crystal; space group; case; theory; remark; density of states within about 0.4 eV of the Fermi level [states/eV per atom]
IrIn6; P4/mmm; -; rev-vdW-DF2; -; 0.478
Ca2CoNiN2; Pmmm; Fe substituting for Co, 1 in 4; r2SCAN; doubtful: the cells may be in different spin or electronic states, so their differences needn't come from the stated change; 0.369